Crystal	System	Method	Reciprocal of the direction-averaged inverse hole effective mass [m_e]	Energy difference ΔE with respect to the unstrained lattice [meV atom⁻¹]	σ_uniaxial (tensile > 0) [GPa]
CaO	uniaxial strain ∥ [111]: -1.6%	rev-vdW-DF2	0.839	2.088	-2.954